Simulation summary

Ag$_{2}$Au$_{3}$Sc$_{5}$O$_{10}$ (space group C2/m) was studied in DFT-r2SCAN, where its decomposition energy (negative if stable) equals 12 meV/atom and its E$_{coh}$ equals 5.69 eV/atom.